First-principles data

orthorhombic Gd2Si2O7 (Pnma, orthorhombic), (100) slab, top layer 2 O, then Si / r²SCAN / occupied surface-state energy relative to the VBM: 0.76 eV / isotropic surface stress f (tensile positive): 1.2 N/m
Tb4N2Se3 (C2/m, monoclinic), (31-2) slab, top layer N, then Tb4Se3 / r²SCAN (remark: 4f levels left out) / occupied surface-state energy relative to the VBM: 0.11 eV / isotropic surface stress f (tensile positive): 0.8 N/m